Formula; Symmetry; Case; Functional; Remark; Result
Pt₂Mo; Immm; uniaxial strain ε = -1.5% along [100]; BEEF-vdW; without LO-TO splitting; highest Γ-point phonon frequency 174 cm⁻¹
KLiSO4; F-43m; -; vdW-DF2; -; compression modulus 44 GPa
SrMgCo2Si2; P-3m1; -; r²SCAN; -; lowest zone-centre optic mode frequency (negative when imaginary) 105.7 cm⁻¹
tungsten monophosphide; P6₃/mmc; from an initial WZ structure; PET-OMAD-S (machine-learned potential); -; E_f 0.2 eV/atom
MgRhCuIn; Pmmm; -; GGA-PBEsol; -; mean atomic volume 15 Å3/atom
VHf₃C₄; Pm3̄m; -; GGA-PBEsol; -; mean atomic volume 11 Å3/atom
HgNa₂S₂; I4/mmm; -; HSE06; -; mean atomic volume 26 Å3/atom
Zr₂ZnN; R3m; -; HSE06; doubtful: it includes the strain energy of another functional's geometry; E_f -1.0 eV/atom
Ga₆AsSb₅; Pmm2; -; r²SCAN; doubtful: the gap is so narrow that the bands may be inverted; m_e* 0.02 m0
Cu3Au-type Ni₃Pt; -; -; MEAM (force field); without LO-TO splitting; highest Γ-point phonon frequency 277 cm⁻¹
Sr₂OIBr; Ima2; biaxially strained by +0.75% in the (100) plane; GGA-PBEsol; -; "lowest zone-centre optic mode frequency (negative when imaginary) 38.62 cm⁻¹; average ε_∞ 3.773; long-wavelength refractive index n_∞ averaged over polarisation directions 1.942"
Zn₂HgCd₅S₈; P3m1; -; GGA-PBEsol; -; E_f -0.6 eV/atom
V3N; P6322; -; r²SCAN; -; average DOS within approximately ±0.2 eV of the Fermi level 1.105 states/eV per atom
copper germanium telluride; Imm2; biaxially strained by -2% in the (010) plane; PET-MAD-S 1.6 (machine-learned potential); -; lowest zone-centre optic mode frequency (negative when imaginary) 50.93 cm⁻¹
Y6In2GaP3; C2/m; +1% biaxial strain in the (010) plane; GGA-PBEsol; -; calculated electronic band gap 0.0 eV
Ru₄La₄Si₃Ge; I4mm; at a pressure of 1 GPa; GGA-PBEsol; -; calculated electronic band gap 0.0 eV